Calculated properties

Ag3PdSc3O8 (silver palladium scandium oxide) in C2/m, no. 12 / r²SCAN / r2SCAN gap without the coupling 1.25 eV
Na4AgF5 in Immm / r²SCAN / r2SCAN gap without the coupling 2.25 eV